We ran vdW-DF3-opt1 on Pb$_{4}$Sn$_{4}$S$_{2}$Te$_{3}$Se$_{3}$ (P2/m) (remark: doubtful: the cell and its end members may not have kept one structure) and found that its enthalpy of mixing ΔH$_{mix}$ from the R$\bar{3}$m end members Pb$_{2}$Sn$_{2}$SSe$_{3}$ and Pb$_{2}$Sn$_{2}$STe$_{3}$ is 20.84 meV atom⁻¹.

When Pb4Sn4S2TeSe5 (Pm) is calculated with vdW-DF3-opt1, the enthalpy of mixing ΔH$_{mix}$ from the R$\bar{3}$m end members Pb$_{2}$Sn$_{2}$SSe$_{3}$ and Pb$_{2}$Sn$_{2}$STe$_{3}$ is 5.638 meV atom⁻¹.

When Pb4Sn4S2Te5Se (P2/m) is calculated with DFT-PBEsol, the enthalpy of mixing ΔH$_{mix}$ from the R$\bar{3}$m end members Pb$_{2}$Sn$_{2}$SSe$_{3}$ and Pb$_{2}$Sn$_{2}$STe$_{3}$ is 5.288 meV atom⁻¹.